Relaxed structures from a DFT study of these cases:
- C on O's site with added H near the interface of amorphous HfO2 on amorphous InGaZnO4
- C on O's site near the interface of amorphous HfO2 on amorphous InGaZnO4

They can include metastable forms and reference structures, such as a clean host or a free molecule. Learned potentials proposed many of the starting structures, and made any amorphous part.

A periodic cell (CGa20HHf40In20O159Zn20, charge +1), relaxed in r2SCAN:
261
Lattice="11 0 0 0 11 0 0 0 26.3517" pbc="T T T"
O 7.796 1.033 0.058
O 5.989 8.39 0.117
In 1.677 9.318 0.234
O 5.132 0.076 0.448
O 4.354 5.7 0.418
Ga 0.825 4.34 0.729
O 3.39 8.265 0.656
In 9.43 2.184 0.886
O 10.32 5.591 0.881
Zn 5.186 2.015 0.991
O 0.179 7.959 1.126
O 7.583 9.772 1.539
Zn 6.953 7.52 1.6
O 7.139 5.441 1.716
In 4.803 9.562 1.813
In 1.846 1.048 1.907
In 9.661 9.569 1.867
O 0.71 10.299 1.856
O 0.758 2.867 2.013
O 1.813 5.383 1.978
Zn 7.216 0.584 2.08
O 3.63 2.155 2.205
In 3.618 6.599 2.177
O 6.6 2.422 2.316
Ga 8.957 5.521 2.255
O 8.762 7.469 2.31
Ga 0.64 6.788 2.487
O 9.215 0.873 2.655
O 9.208 3.674 2.655
O 5.325 7.749 2.783
O 3.175 10.45 2.822
Zn 2.916 3.782 2.894
Zn 6.164 4.19 2.917
O 1.98 7.829 3.153
O 5.817 10.854 3.424
O 4.482 4.903 3.468
O 10.446 5.944 3.647
Ga 1.61 9.618 3.593
Zn 4.196 0.934 3.715
Zn 8.14 2.426 3.816
In 0.086 3.86 3.808
O 10.315 9.301 3.937
O 1.216 0.601 4.113
O 7.69 5.976 4.523
In 9.12 7.613 4.53
In 10.186 0.378 4.614
O 1.986 4.011 4.597
In 5.802 7.14 4.721
Ga 6.819 10.366 4.859
O 6.762 3.279 4.964
O 3.7 6.848 5.021
O 7.269 8.635 5.007
O 8.165 0.656 5.238
O 10.208 2.614 5.201
O 3.742 1.712 5.412
O 2.082 9.44 5.467
In 3.648 4.815 5.551
Ga 7.292 4.783 5.877
Zn 5.451 2.167 6.022
In 2.015 0.618 6.109
Ga 3.035 8.04 6.196
O 5.674 5.585 6.316
O 5.997 0.093 6.367
O 9.934 7.539 6.484
O 10.954 10.744 6.54
O 4.771 8.5 6.833
Zn 0.413 8.817 6.769
Ga 10.65 3.04 6.942
Ga 7.764 0.97 7.089
O 0.133 4.76 7.35
O 8.427 4.823 7.331
Ga 9.809 6.075 7.541
O 1.841 7.464 7.46
Ga 4.89 10.192 7.515
O 1.01 1.91 7.64
O 6.527 2.307 7.633
O 3.317 4.485 7.578
Zn 5.638 6.96 7.707
O 3.155 10.77 7.748
O 9.23 2.121 7.772
Zn 1.765 5.609 8.073
O 8.46 10.565 8.091
In 10.395 0.4 8.509
O 7.355 7.136 8.587
In 7.89 3.488 8.947
O 0.67 9.58 8.899
Zn 2.093 2.28 9.133
O 5.73 10.591 9.104
Ga 4.246 4.535 9.242
In 7.858 8.995 9.209
Zn 5.576 1.598 9.318
O 4.606 6.469 9.272
O 10.405 6.625 9.269
Ga 2.443 10.028 9.302
O 3.962 2.653 9.57
O 6.113 4.446 9.913
O 2.482 5.394 10.039
Ga 0.072 8.241 10.041
O 3.73 8.93 10.037
O 7.225 2.029 10.243
O 2.255 0.464 10.389
O 9.347 3.906 10.42
O 9.971 0.818 10.511
In 6.462 6.452 10.5
Ga 3.251 7.134 10.488
O 9.45 8.875 10.625
Ga 9.805 5.64 10.737
Ga 5.239 9.797 10.77
O 1.386 2.769 10.914
O 6.631 8.557 10.921
O 1.539 7.843 11.077
In 8.061 0.458 11.394
Zn 0.605 0.49 11.501
Ga 1.771 4.436 11.571
O 8.314 6.307 11.567
In 3.297 1.889 11.657
O 5.285 1.458 11.893
Zn 6.548 3.048 11.86
O 0.164 5.299 11.905
O 4.608 6.86 11.931
C 5.824 0.161 12.031
O 3.57 4.021 12.053
In 9.873 3.059 12.312
In 8.759 8.34 12.598
O 0.656 9.941 12.663
O 8.043 2.07 12.9
Ga 4.408 5.322 12.949
Ga 1.19 8.251 13.004
O 6.156 4.52 13.096
H 5.84 10.837 13.087
O 10.984 1.539 13.165
O 8.588 10.377 13.158
O 10.531 7.445 13.38
Zn 5.569 7.96 13.395
O 2.857 0.908 13.488
O 1.384 3.907 13.536
Zn 7.874 5.638 13.543
O 2.159 6.738 13.584
O 7.303 7.48 13.754
O 9.506 4.495 13.883
Zn 10.465 10.691 13.934
Hf 0.381 5.638 14.098
Hf 1.538 2.112 14.449
Zn 3.174 10.283 14.508
Hf 7.75 0.866 14.68
O 4.383 5.661 14.775
O 4.473 8.629 14.751
O 1.815 8.875 14.989
O 5.867 2.227 15.095
Hf 5.755 4.223 15.296
O 9.377 10.966 15.506
O 7.416 5.183 15.591
Hf 3.047 7.185 15.581
O 6.578 10.593 15.575
O 0.953 0.389 15.707
O 8.633 2.342 15.806
O 2.995 2.771 15.798
O 0.24 2.921 15.828
O 10.245 5.99 15.791
O 1.703 5.59 15.922
Hf 9.232 4.262 16.097
O 3.982 10.766 16.23
Hf 4.579 1.568 16.562
Hf 5.559 9.247 16.637
Hf 10.274 1.308 16.747
Hf 0.929 9.633 16.837
O 7.132 7.988 17.086
O 5.419 4.172 17.233
O 4.393 7.584 17.205
O 10.425 8.185 17.163
O 1.958 7.821 17.277
Hf 1.794 3.496 17.381
Hf 0.41 6.389 17.447
O 10.805 4.306 17.639
O 8.306 4.672 17.897
O 10.392 10.6 17.936
Hf 6.828 6.037 18.017
O 5.81 1.456 18.085
Hf 8.775 8.758 18.209
O 2.187 10.262 18.226
O 0.989 1.917 18.325
O 3.424 2.425 18.277
O 9.286 1.994 18.395
O 2.018 5.212 18.58
O 5.087 9.775 18.604
O 7.831 10.461 18.64
Hf 3.323 8.544 18.954
Hf 5.191 3.285 19.176
O 8.027 7.128 19.216
Hf 9.759 3.804 19.338
O 10.488 6.1 19.337
O 5.699 5.391 19.508
Hf 2.458 0.876 19.602
Hf 9.487 0.439 19.71
Hf 6.169 0.191 19.792
O 1.501 7.838 19.78
O 9.8 8.927 20.012
O 6.774 2.588 20.199
O 4.461 1.288 20.345
Hf 1.292 5.804 20.389
O 8.513 4.791 20.501
O 4.137 7.604 20.546
O 0.395 0.224 20.569
O 2.879 9.989 20.557
O 0.372 4.013 20.686
O 4.111 3.878 20.775
O 9.57 2.247 20.853
Hf 9.169 6.678 20.936
O 7.949 0.209 21.011
Hf 0.623 9.173 21.087
O 2.182 2.018 21.299
Hf 4.574 5.777 21.547
O 5.878 9.879 21.468
Hf 7.499 3.553 21.79
O 0.043 7.002 21.796
Hf 0.306 2.235 21.888
O 7.835 7.819 21.885
O 2.467 5.965 21.992
O 6.415 5.232 22.201
Hf 4.051 9.238 22.215
Hf 4.041 2.355 22.291
Hf 7.79 9.771 22.439
O 1.967 8.714 22.587
O 9.993 9.565 22.569
O 3.931 0.228 22.811
O 6.065 2.447 22.881
O 8.837 5.546 22.851
O 4.969 7.383 23.039
O 4.053 4.303 23.188
O 0.541 0.802 23.447
O 8.607 2.876 23.363
O 0.317 3.391 23.528
Hf 7.164 6.694 23.544
Hf 1.445 6.98 23.467
O 8.432 0.056 24.049
O 7.135 8.723 24.133
O 3.177 2.122 24.262
Hf 9.599 4.413 24.409
Hf 10.323 10.413 24.398
O 6.043 0.293 24.538
O 3.874 9.266 24.485
Hf 7.176 2.018 24.627
O 0.012 6.018 24.598
O 2.876 6.349 24.715
Hf 4.047 0.243 24.839
O 5.812 5.821 24.847
O 0.541 8.62 24.891
Hf 1.128 2.058 25.003
Hf 3.924 4.351 25.151
O 8.423 6.324 25.246
Hf 4.517 7.429 25.291
O 5.488 3.043 25.703
O 8.159 3.603 25.712
Hf 7.197 10.017 25.789
O 10.716 0.799 25.922
O 10.685 3.33 25.946
Hf 10.088 7.262 25.888
O 9.23 9.227 25.916
O 2.194 3.687 25.998
O 2.318 0.393 26.105
Zn 6.767 4.875 26.267

A periodic cell (CGa20HHf40In20O159Zn20, charge +3), relaxed in r2SCAN:
261
Lattice="11 0 0 0 11 0 0 0 26.3517" pbc="T T T"
O 7.844 1.05 0.068
O 6.013 8.389 0.097
In 1.675 9.315 0.261
O 4.346 5.696 0.414
O 5.163 0.064 0.466
Ga 0.789 4.335 0.713
O 3.402 8.275 0.651
O 10.284 5.567 0.842
In 9.501 2.138 0.932
Zn 5.19 2.003 0.989
O 0.17 7.938 1.138
O 7.589 9.774 1.54
Zn 6.952 7.502 1.572
O 7.146 5.434 1.675
In 4.813 9.564 1.84
In 1.838 1.04 1.925
O 1.797 5.38 1.944
In 9.655 9.531 1.892
O 0.697 10.29 1.872
O 0.681 2.83 1.975
Zn 7.214 0.567 2.117
O 3.618 2.148 2.187
Ga 8.956 5.501 2.245
In 3.599 6.612 2.162
O 8.744 7.451 2.319
O 6.565 2.393 2.357
Ga 0.64 6.778 2.508
O 9.192 0.866 2.702
O 9.181 3.655 2.66
Zn 2.899 3.796 2.804
Zn 6.152 4.187 2.827
O 5.329 7.731 2.753
O 3.175 10.448 2.832
O 1.983 7.831 3.143
O 4.49 4.896 3.41
O 5.82 10.83 3.483
O 10.437 5.92 3.635
Ga 1.609 9.618 3.609
Zn 4.206 0.946 3.712
Zn 8.114 2.414 3.834
In 0.05 3.82 3.823
O 10.302 9.272 3.957
O 1.209 0.594 4.124
O 1.973 3.974 4.508
O 7.686 5.898 4.518
In 9.088 7.579 4.525
In 10.165 0.361 4.623
In 5.793 7.068 4.669
Ga 6.783 10.312 4.938
O 3.689 6.823 4.986
O 7.231 8.571 5.034
O 6.783 3.158 5.067
O 10.181 2.57 5.228
O 8.152 0.571 5.315
O 3.746 1.718 5.408
In 3.646 4.764 5.444
O 2.029 9.41 5.485
Ga 7.273 4.715 5.885
In 2.001 0.659 6.123
Zn 5.436 2.105 6.085
Ga 3.009 8 6.175
O 5.641 5.515 6.263
O 6.017 0.007 6.508
O 9.868 7.528 6.49
O 10.914 10.777 6.54
Zn 0.372 8.814 6.679
O 4.736 8.465 6.825
Ga 10.626 2.978 6.98
Ga 7.761 0.955 7.13
O 0.03 4.741 7.206
O 3.228 4.362 7.414
O 8.288 4.798 7.424
O 1.806 7.403 7.429
Ga 9.695 6.019 7.488
Zn 5.666 6.925 7.599
Ga 4.872 10.093 7.623
O 1.009 1.913 7.746
O 3.176 10.793 7.697
O 6.465 2.224 7.761
O 9.178 2.13 7.853
Zn 1.678 5.513 7.871
O 8.41 10.692 8.338
In 10.445 0.418 8.534
O 7.273 7.148 8.626
O 0.628 9.546 8.763
Ga 4.131 4.522 9.031
In 7.747 3.395 9.062
O 4.563 6.366 9.075
O 10.302 6.54 9.205
In 7.756 9.011 9.204
Ga 2.38 10.037 9.197
Zn 5.357 1.421 9.254
O 5.588 10.475 9.332
Zn 2.114 2.195 9.394
O 3.999 2.752 9.652
O 2.382 5.311 9.833
Ga 0.013 8.16 9.8
O 3.621 8.821 9.804
O 6.054 4.448 9.969
Ga 3.16 7.034 10.21
O 2.293 0.45 10.284
O 6.825 1.899 10.498
O 9.203 3.864 10.471
In 6.326 6.477 10.511
O 9.486 8.914 10.509
O 10.129 0.827 10.578
Ga 9.782 5.57 10.697
O 1.002 2.862 10.905
O 1.458 7.778 10.868
Ga 4.982 9.436 10.924
O 6.643 8.581 10.965
In 8.217 0.615 11.3
Ga 1.798 4.392 11.447
Zn 0.885 0.569 11.52
O 8.299 6.335 11.512
In 5.363 3.219 11.642
O 4.475 6.98 11.649
O 0.202 5.386 11.851
O 3.557 4.372 12.07
In 10.142 2.977 12.184
In 8.786 8.34 12.379
Ga 1.29 8.212 12.681
O 4.723 9.86 12.667
O 1.213 10.007 12.773
O 8.398 1.933 12.933
O 7.953 10.286 12.878
C 4.616 1.568 12.978
Ga 3.91 5.894 13.02
O 6.142 4.571 13.107
H 5.293 0.748 13.243
O 0.29 1.475 13.191
Zn 7.869 5.446 13.261
O 10.622 7.61 13.322
O 3.452 1.433 13.415
O 1.414 4.033 13.537
O 2.261 6.817 13.474
Zn 6.245 9.08 13.716
O 9.61 4.48 13.835
O 7.551 7.549 13.829
Hf 0.347 5.739 14.023
Zn 0.034 10.668 14.083
Zn 3.538 9.948 14.258
Hf 1.689 2.305 14.393
Hf 7.861 0.853 14.572
O 4.289 5.654 14.823
O 4.776 8.393 15.015
O 5.906 2.241 15.077
Hf 5.743 4.285 15.17
O 2.117 8.906 15.173
O 9.545 10.969 15.221
O 6.766 10.327 15.331
O 7.469 5.221 15.461
Zn 8.414 7.22 15.476
O 1.111 0.398 15.705
O 10.066 6.137 15.726
O 8.697 2.295 15.782
O 0.35 2.916 15.772
O 3.09 2.872 15.801
O 1.589 5.764 15.809
Hf 3.208 7.229 15.768
Hf 9.241 4.21 16.037
O 4.226 10.79 16.032
Hf 4.614 1.608 16.565
Hf 10.367 1.28 16.672
Hf 5.65 9.273 16.694
O 7.323 7.91 16.936
Hf 1.108 9.649 16.866
O 10.478 8.229 17.104
O 5.52 4.238 17.201
Hf 1.822 3.496 17.397
Hf 0.42 6.422 17.415
O 4.545 7.553 17.416
O 2.038 7.801 17.415
O 10.802 4.354 17.524
O 8.31 4.681 17.814
O 10.468 10.622 17.856
O 5.859 1.453 18.05
Hf 6.789 5.988 18.073
O 2.358 10.327 18.205
O 1.011 1.946 18.307
O 9.358 2.001 18.307
O 3.46 2.443 18.275
Hf 8.882 8.758 18.298
O 2.002 5.233 18.529
O 5.148 9.802 18.639
O 7.867 10.435 18.561
Hf 3.401 8.557 19.054
Hf 5.228 3.279 19.182
O 8.001 7.164 19.232
Hf 9.793 3.807 19.28
O 10.487 6.146 19.29
Hf 2.516 0.888 19.648
O 5.721 5.358 19.562
Hf 9.568 0.465 19.665
Hf 6.232 0.218 19.815
O 1.545 7.883 19.841
O 9.88 9.021 19.999
O 6.805 2.555 20.195
O 4.499 1.289 20.337
O 8.503 4.763 20.414
Hf 1.299 5.849 20.383
O 0.46 0.242 20.535
O 0.377 4.049 20.636
O 4.191 7.606 20.61
O 2.919 10.016 20.601
O 9.626 2.254 20.781
O 4.153 3.859 20.785
O 8.034 0.185 20.952
Hf 9.171 6.617 20.953
Hf 0.675 9.214 21.148
O 2.212 2.051 21.318
O 5.93 9.917 21.484
Hf 4.584 5.753 21.604
Hf 7.537 3.562 21.796
O 0.048 6.994 21.779
Hf 0.33 2.269 21.892
O 7.901 7.822 21.887
O 2.469 5.949 21.982
O 6.44 5.234 22.207
Hf 4.08 2.362 22.323
Hf 4.104 9.254 22.274
Hf 7.845 9.777 22.435
O 2.017 8.706 22.615
O 10.048 9.572 22.571
O 3.97 0.249 22.832
O 8.847 5.489 22.786
O 6.112 2.461 22.877
O 5.01 7.389 23.066
O 4.077 4.309 23.199
O 8.681 2.845 23.317
O 0.55 0.82 23.432
O 0.373 3.42 23.514
Hf 7.173 6.71 23.55
Hf 1.462 6.967 23.48
O 8.463 0.073 24.036
O 7.168 8.747 24.113
O 3.208 2.136 24.283
Hf 9.619 4.412 24.396
Hf 10.347 10.417 24.418
O 3.926 9.279 24.485
O 6.07 0.315 24.562
Hf 7.244 2.007 24.617
O 0.026 6.013 24.589
O 2.892 6.345 24.703
Hf 4.075 0.252 24.872
O 5.829 5.832 24.854
O 0.56 8.613 24.899
Hf 1.153 2.055 25.002
Hf 3.923 4.344 25.173
O 8.454 6.339 25.178
Hf 4.533 7.427 25.306
O 8.15 3.629 25.635
O 5.496 3.054 25.723
Hf 7.214 10.024 25.798
O 10.761 0.776 25.927
O 10.671 3.301 25.913
Hf 10.1 7.263 25.878
O 9.243 9.229 25.912
O 2.184 3.689 26.007
O 2.34 0.386 26.112
Zn 6.748 4.833 26.247

A periodic cell (CGa20HHf40In20O159Zn20, charge +3), relaxed in r2SCAN:
261
Lattice="11 0 0 0 11 0 0 0 26.3517" pbc="T T T"
O 7.894 1.058 0.069
O 6.042 8.416 0.113
In 1.721 9.31 0.267
O 4.416 5.719 0.431
O 5.189 0.117 0.505
Ga 0.829 4.344 0.736
O 3.443 8.265 0.682
In 9.554 2.135 0.928
O 10.334 5.585 0.853
Zn 5.224 2.065 1.014
O 0.203 7.947 1.136
O 7.632 9.78 1.53
O 7.183 5.437 1.643
Zn 6.975 7.501 1.58
In 4.855 9.563 1.832
In 1.879 1.046 1.915
In 9.692 9.536 1.873
O 0.738 10.288 1.878
Zn 7.247 0.596 2.049
O 0.734 2.841 2
O 1.83 5.373 1.994
O 3.646 2.167 2.207
Ga 8.987 5.51 2.224
In 3.641 6.599 2.193
O 8.775 7.452 2.308
O 6.6 2.417 2.386
Ga 0.666 6.788 2.506
O 9.224 3.673 2.648
O 9.236 0.872 2.675
Zn 6.188 4.23 2.826
O 5.364 7.736 2.782
O 3.215 10.447 2.832
Zn 2.934 3.79 2.892
O 2.013 7.827 3.156
O 5.857 10.847 3.417
O 4.523 4.882 3.46
O 10.463 5.936 3.643
Ga 1.646 9.618 3.582
Zn 4.248 0.947 3.691
Zn 8.146 2.442 3.808
In 0.099 3.854 3.804
O 10.322 9.278 3.942
O 1.244 0.608 4.099
O 7.684 5.951 4.523
In 9.118 7.591 4.518
In 10.205 0.372 4.569
O 1.998 3.988 4.599
In 5.808 7.12 4.721
Ga 6.851 10.342 4.844
O 3.702 6.79 4.984
O 7.277 8.611 5.03
O 6.84 3.232 5.052
O 8.192 0.624 5.24
O 10.231 2.606 5.204
O 3.77 1.729 5.391
In 3.677 4.761 5.541
O 2.08 9.421 5.46
Ga 7.302 4.783 5.896
Zn 5.485 2.156 5.975
In 2.041 0.638 6.066
Ga 3.008 7.983 6.133
O 5.665 5.556 6.326
O 6.007 0.08 6.352
O 9.923 7.512 6.481
O 10.97 10.726 6.471
Zn 0.41 8.78 6.7
O 4.744 8.46 6.775
Ga 10.67 3.026 6.936
Ga 7.777 0.977 7.05
O 0.106 4.739 7.4
O 8.358 4.877 7.415
O 1.836 7.407 7.419
Ga 4.865 10.149 7.429
O 1.037 1.9 7.629
O 3.315 4.435 7.577
Ga 9.798 6.064 7.553
O 6.509 2.271 7.663
Zn 5.564 6.931 7.699
O 3.162 10.784 7.712
O 9.211 2.152 7.767
Zn 1.772 5.563 8.024
O 8.434 10.636 8.15
In 10.434 0.363 8.379
O 7.201 7.248 8.673
O 0.627 9.524 8.815
In 7.834 3.423 8.935
O 5.707 10.495 9.067
Zn 5.497 1.5 9.188
Zn 2.087 2.186 9.179
Ga 4.218 4.5 9.24
In 7.703 9.107 9.245
Ga 2.377 9.992 9.211
O 4.563 6.391 9.276
O 10.293 6.614 9.306
O 3.99 2.636 9.588
O 3.64 8.827 9.886
O 6.137 4.422 10.008
Ga 10.979 8.255 10.01
O 2.448 5.324 10.081
O 10.246 0.941 10.326
O 7.02 1.85 10.333
O 2.352 0.403 10.351
In 6.378 6.511 10.524
Ga 3.15 7.079 10.468
O 9.027 3.898 10.607
O 9.37 8.98 10.562
Ga 9.665 5.626 10.746
Ga 5.015 9.774 10.678
O 1.513 2.695 10.996
O 1.456 7.843 11.032
O 6.478 8.697 11.084
In 8.472 0.72 11.262
Zn 0.754 0.554 11.511
Ga 1.733 4.398 11.627
O 8.231 6.418 11.576
In 3.462 1.913 11.673
Zn 6.774 3.377 11.718
O 0.044 5.179 11.879
O 4.571 6.897 11.889
C 5.05 0.336 11.982
O 3.488 4.028 12.263
In 9.925 3.23 12.516
In 8.741 8.41 12.531
O 0.478 9.932 12.574
O 7.988 2.193 12.806
O 5.83 0.178 12.915
O 8.394 10.487 12.885
Ga 4.333 5.438 12.983
Ga 1.167 8.296 12.967
O 10.851 1.482 13.066
O 6.135 4.632 13.124
Zn 5.628 8.176 13.22
O 10.494 7.471 13.328
O 2.161 6.733 13.441
O 2.794 0.989 13.564
O 1.119 3.873 13.635
Zn 7.789 5.817 13.648
O 7.316 7.653 13.815
O 9.337 4.648 13.937
Zn 10.31 10.694 13.886
H 4.644 1.998 14.038
Hf 0.34 5.745 14.123
Hf 7.39 0.868 14.444
Hf 1.323 2.053 14.542
Zn 3.193 10.314 14.498
O 4.499 8.749 14.612
O 5.354 2.25 14.655
O 4.373 5.707 14.827
O 1.79 8.897 14.89
Hf 5.68 4.262 15.274
O 8.887 10.821 15.296
Hf 3.08 7.314 15.512
O 0.578 0.309 15.578
O 10.648 2.679 15.617
O 6.117 0.021 15.737
O 8.073 2.349 15.663
O 7.274 5.254 15.821
O 1.681 5.822 15.773
O 10.191 5.969 15.826
O 2.643 2.559 15.974
Hf 9.251 4.161 16.055
O 3.618 10.685 16.366
Hf 9.762 1.117 16.542
Hf 4.562 1.421 16.617
Hf 5.598 9.265 16.712
Hf 1.03 9.712 16.859
O 5.052 3.56 16.957
O 4.438 7.667 17.079
O 7.252 8.155 17.055
O 10.545 8.233 17.135
O 2.049 7.894 17.265
Hf 0.489 6.39 17.394
O 0.054 4.235 17.453
Hf 1.958 3.422 17.707
O 10.382 10.641 17.822
O 8.61 4.679 17.875
Hf 7.21 6.093 17.875
O 5.833 1.335 18.119
Hf 8.917 8.878 18.193
O 9.344 2.037 18.277
O 3.463 2.157 18.399
O 2.084 10.306 18.412
O 2.163 5.262 18.536
O 5.147 9.704 18.642
O 7.92 10.572 18.587
O 1.005 2.194 18.905
O 5.952 5.123 18.917
Hf 3.352 8.49 18.957
Hf 5.313 3.185 19.122
O 8.277 7.187 19.176
Hf 10.076 3.77 19.268
O 10.662 6.037 19.293
Hf 9.63 0.483 19.707
Hf 2.554 0.825 19.784
O 1.466 7.941 19.752
Hf 6.284 0.193 19.852
O 9.878 9.197 19.982
O 6.877 2.51 20.189
O 3.866 7.008 20.219
O 8.681 4.7 20.401
Hf 1.52 5.953 20.372
O 4.587 1.247 20.473
O 3.12 9.888 20.605
O 0.528 0.235 20.672
O 4.309 3.888 20.748
O 9.736 2.268 20.773
O 0.524 4.153 20.784
Hf 9.297 6.544 20.918
O 8.079 0.205 21.011
Hf 0.641 9.203 21.143
O 2.328 2.037 21.451
O 5.977 9.834 21.485
Hf 7.623 3.567 21.733
Hf 4.509 5.72 21.736
O 0.108 7.058 21.765
Hf 0.429 2.337 21.889
O 8.007 7.781 21.852
O 6.478 5.269 22.068
O 2.435 5.877 22.146
Hf 4.179 2.364 22.337
Hf 4.129 9.363 22.356
Hf 7.921 9.73 22.412
O 2.057 8.731 22.61
O 10.082 9.543 22.612
O 8.877 5.468 22.789
O 4.045 0.283 22.905
O 6.202 2.496 22.902
O 4.965 7.435 22.955
O 4.114 4.289 23.234
O 8.774 2.829 23.269
O 0.598 0.839 23.473
Hf 7.232 6.692 23.487
Hf 1.481 7.012 23.514
O 0.438 3.427 23.568
O 8.502 0.065 24.041
O 7.181 8.725 24.087
O 3.276 2.15 24.349
Hf 9.68 4.394 24.37
Hf 10.404 10.439 24.421
O 6.119 0.326 24.59
Hf 7.345 1.987 24.569
O 0.042 6.033 24.588
O 3.949 9.318 24.555
O 5.843 5.875 24.794
O 2.92 6.389 24.755
O 0.596 8.639 24.92
Hf 4.131 0.301 24.959
Hf 1.199 2.066 25.02
Hf 3.954 4.355 25.216
O 8.469 6.354 25.169
Hf 4.566 7.453 25.316
O 8.185 3.632 25.578
O 5.531 3.109 25.763
Hf 7.271 10.019 25.781
O 10.71 3.315 25.941
Hf 10.115 7.266 25.877
O 9.277 9.233 25.906
O 10.805 0.784 25.959
O 2.226 3.709 26.043
O 2.377 0.39 26.156
Zn 6.79 4.852 26.194
